{"formula": "GaAs (gallium monoarsenide)", "sg": "No. 186", "case": "Holt-type inversion boundary lying in the (10-10) plane", "xc": "LDA on r²SCAN geometries", "remark": "not checked against measurements", "planar fault energy [mJ/m²]": 402}